When MoO2Cl2(a) + BH2(a) → MoO2Cl(a) + BH2Cl(a) on a Mo(111) surface is calculated with rev-vdW-DF2 (remark: the saddle has no imaginary mode on a rigid slab; the barrier may be too low, as DFT didn't follow the whole path; the saddle is mainly another motion than the bond's breaking), the Mo-Cl distance in the transition state (breaking bond) is 3.68 Å, the Cl-B distance in the transition state (forming bond) is 1.93 Å, the net Bader charge on the adsorbate in the transition state is -2.50 e and the zero-point correction to the forward barrier is -0.03 eV.